{"compound": "OH-terminated amorphous SiO2 (4.1 OH nm⁻²)", "system": "reaction C2H6ClSi* + H2 → C2H7ClSi + H* at a full inhibitor layer of dichlorodimethylsilane (bound by SiMe2Cl2 + H* → SiC2H6Cl* + HCl; 2.8 per nm²), supercell area 1.45 nm², p_gas = 10 Pa", "method": "transition-state theory on ωB97M-V//r2SCAN+rVV10", "remark": "r2SCAN+rVV10 missed its lab check on layers' densities and losses; one patch of a glass that a learned potential made; the loss may only thin the layer; the slab has a lower form", "log10 of the net rate per site in s⁻¹ at 150 °C, ignoring competing reactions": -29.4, "log10 of the net rate per site in s⁻¹ at 250 °C, ignoring competing reactions": -23.4, "log10 of the net rate per site in s⁻¹ at 350 °C, ignoring competing reactions": -19.3, "log10 of the net rate per site in s⁻¹ at 450 °C, ignoring competing reactions": -16.3}
{"compound": "bare TiN(100) surface", "system": "reaction Ru(chd)(CO)3 → Ru(chd)(CO)2* + CO* (Ru(chd)(CO)3 = tricarbonyl(1,3-cyclohexadiene)ruthenium) at a full inhibitor layer of trimethoxy(propyl)silane (bound by Si(nPr)(OMe)3 → SiC5H13O2* + CH3O*; 1.7 per nm²), less one molecule per cell,, 1.78 nm² supercell", "method": "optB88-vdW//r2SCAN+rVV10", "remark": "not checked against measurements", "transition-state energy relative to the separated reactants [eV]": -0.40, "activation energy Ea referenced to the adsorbed state [eV]": 0.64, "change in transition-state energy due to the inhibitor (inhibited − uninhibited, most favorable site on each) [eV]": 0.35, "energy of the adsorbed products relative to the separated reactants [eV]": -0.79}
{"compound": "Mo(110)-(2×1)-O (0.5 ML, threefold hollow sites)", "system": "MoF6 adsorbed, 1.12 nm² supercell", "method": "rev-vdW-DF2//r2SCAN+rVV10", "remark": "not checked against measurements; includes a rearrangement of the surface", "molecular ΔE_ads (negative for binding) [eV]": -1.51}
{"compound": "OH-terminated amorphous Ta2O5 (4.7 OH nm⁻²)", "system": "reaction O-[C5H13O2Si]* + MoCl5 → O-MoCl4* + [C5H13O2Si]Cl at a full inhibitor layer of trimethoxy(propyl)silane (bound by Si(nPr)(OMe)3 + H* → SiC5H13O2* + CH4O; 1.6 per nm²), supercell area 1.27 nm², p_gas = 10 Pa", "method": "transition-state theory on optB88-vdW//r2SCAN+rVV10", "remark": "not checked against measurements; an unconfirmed saddle; one patch of a glass that a learned potential made; the slab has a lower form; with estimated vibrations", "log k (base 10, k in s⁻¹) for the surface reaction from the adsorbed state at 400 °C": -0.2}
{"compound": "amorphous RuO2 film on Ru(0001) bearing 3.8 OH/nm² (model of the native oxide on Ru)", "system": "MoCl5 adsorbed on a full inhibitor layer of acetylacetone (enol) (bound by Hacac + OH* → C5H7O2* + H2O; 2.5 per nm²), less one molecule per cell,, 1.57 nm² supercell", "method": "transition-state theory on optB88-vdW//r2SCAN+rVV10", "remark": "not checked against measurements; its electronic state is in doubt; one patch of a glass that a learned potential made; with estimated vibrations", "activation energy of non-dissociative desorption at 400 °C (Arrhenius) [eV]": 2.26, "log10 of the molecular desorption rate constant in s⁻¹ at 250 °C": -2.7, "log10 of the molecular desorption rate constant in s⁻¹ at 400 °C": 2.1, "log10 of the molecular desorption rate constant in s⁻¹ at 550 °C": 5.2}
{"compound": "pristine Ru(10-10)", "system": "reaction Ru(EtCp)2 → C14H17Ru* + H* (by C-H scission; Ru(EtCp)2 = bis(ethylcyclopentadienyl)ruthenium), supercell area 0.92 nm², p_gas = 10 Pa", "method": "transition-state theory on rev-vdW-DF2//r2SCAN+rVV10", "remark": "this method missed its lab check on sticking probabilities; crowded by its periodic images; its electronic state is in doubt; r2SCAN+rVV10's magnetism here may be an artefact; the adsorbed molecule has a nearly broken bond", "Arrhenius activation energy Ea with the adsorbed state as initial state, T = 250 °C [eV]": 0.21, "log k (base 10, k in s⁻¹) for the surface reaction from the adsorbed state at 250 °C": 11.2}
{"compound": "OH-terminated amorphous HfO2 (6.7 OH nm⁻²)", "system": "reaction O-H* + HfCp(OMe)3 → O-Hf(C5H5)(OMe)2* + MeOH (HfCp(OMe)3 = (cyclopentadienyl)trimethoxohafnium) at a full inhibitor layer of acetic acid (bound by AcOH + OH* → C2H3O2* + H2O; 6.7 per nm²), less one molecule per cell,, 1.19 nm² supercell", "method": "ωB97M-V//r2SCAN+rVV10", "remark": "not checked against measurements; one patch of a glass that a learned potential made; other bonds change too", "reaction energy including product desorption, relative to the separated reactants [eV]": -0.72}
{"compound": "bare W(110)", "system": "reaction [C8H18O3P]* + MoCl5 → Cl* + [C8H18O3P]MoCl4* at a full inhibitor layer of octylphosphonic acid (bound by OctPO3H2 → PC8H18O3* + ½ H2; 5.4 per nm²), less one molecule per cell,, 1.48 nm² cell", "method": "rev-vdW-DF2//r2SCAN+rVV10", "remark": "not checked against measurements; from a constrained structure, not a true saddle; the reference layer relaxed to a lower form", "transition-state energy relative to the separated reactants [eV]": -1.28}